Computed values

amorphous InGaZnO_x (In/Ga/Zn molar ratio 2/1/2), O atom (bonded to 2 In and 1 Zn; 3.19 Å from the defect) at interstitial H (charge -1; as a hydroxyl; nearest metals Zn at 2.6 Å, In at 2.7 Å, In at 2.7 Å, In at 2.8 Å and Zn at 3.0 Å); DFT (r2SCAN) (remark: such values missed their lab check; a learned potential made the glass; metals trap two of the electrons, and in HSE06 such forms are almost never as stable as charge +1; includes a lasting rearrangement of the glass; the sign means little, as η is near 1); NQCC C_Q for ¹⁷O -5.25 MHz; asymmetry parameter η of the electric field gradient tensor 0.97
a-InGaZnO4 at a low density of 5.24 g/cm³, O atom (bonded to 2 In and 1 Zn at 1.86 to 2.09 Å), quenched sample no. 4, free of defects; r2SCAN with semicore states (remark: such values missed their lab check; a learned potential made the glass); NQCC C_Q for ¹⁷O -4.96 MHz
amorphous InGaZnO_x (In/Ga/Zn molar ratio 2/1/1), O atom (bonded to 2 In, 1 Ga and 1 Zn; 3.92 Å from the defect) at an O vacancy (charge +2; the missing O was bonded to 2 In and 1 Zn; nearest metals In at 2.5 Å, In at 2.5 Å, Zn at 2.6 Å, Ga at 2.7 Å and Ga at 3.4 Å); DFT (r2SCAN) (remark: such values missed their lab check; a learned potential made the glass); NQCC C_Q for ¹⁷O -1.45 MHz; asymmetry parameter η of the electric field gradient tensor 0.47
amorphous In-Ga-Zn oxide (In:Ga:Zn = 4:2:3), O atom (bonded to 3 In and 1 Ga; 3.17 Å from the defect) at interstitial H (charge -1; as H on metal; nearest metals In at 1.9 Å, In at 1.9 Å, Zn at 3.5 Å, Zn at 3.5 Å and In at 3.6 Å); HSE06 on r2SCAN geometries (remark: such values missed their lab check; a learned potential made the glass; usually not the lowest form at this charge; includes a lasting rearrangement of the glass); NQCC C_Q for ¹⁷O -1.97 MHz
amorphous In-Zn-O with In:Zn = 1:1, O atom (bonded to 2 In and 1 Zn at 1.93 to 2.18 Å), quenched sample no. 1, free of defects; HSE06 on r2SCAN geometries (remark: such values missed their lab check; a learned potential made the glass); NQCC C_Q for ¹⁷O -6.18 MHz
amorphous InGaZnO_x (In/Ga/Zn molar ratio 5/1/6), O atom (bonded to 2 In and 2 Zn; 3.74 Å from the defect) at an O vacancy holding two H (charge +2; as one H on metal and a hydroxyl; the missing O was bonded to 2 In and 1 Ga; nearest metals Ga at 1.7 Å, In at 2.1 Å, Zn at 3.2 Å, In at 3.3 Å and Zn at 3.4 Å); DFT (r2SCAN) (remark: such values missed their lab check; a learned potential made the glass); NQCC C_Q for ¹⁷O 1.76 MHz; asymmetry parameter η of the electric field gradient tensor 0.39
amorphous In-Zn-O with In:Zn = 1:3, O atom (bonded to 4 Zn; 3.10 Å from the defect) at interstitial H (charge -1; as H on metal; nearest metals Zn at 1.7 Å, Zn at 1.8 Å, Zn at 2.5 Å, Zn at 2.6 Å and Zn at 3.0 Å); HSE06 on r2SCAN geometries (remark: such values missed their lab check; a learned potential made the glass; usually not the lowest form at this charge; includes a lasting rearrangement of the glass); NQCC C_Q for ¹⁷O 3.45 MHz
amorphous InGaZnO_x (In/Ga/Zn molar ratio 1/3/2), O atom (bonded to 1 In and 2 Ga; 3.12 Å from the defect) at an O vacancy (charge +2; the missing O was bonded to 2 In and 2 Zn; nearest metals In at 2.0 Å, In at 2.2 Å, Zn at 2.7 Å, Zn at 3.2 Å and Zn at 3.7 Å); LAK on r2SCAN geometries (remark: such values missed their lab check; a learned potential made the glass); NQCC C_Q for ¹⁷O 4.35 MHz